* tetragonal FeCoB₂ in I4̄m2: PET-OMat-S (machine-learned potential) (remark: without LO-TO splitting) top zone-centre optical mode 732 cm⁻¹
* monoclinic Sn₄Se₃Te in Pm: rev-vdW-DF2 harmonic average of the effective mass of holes over crystal directions 0.289 m₀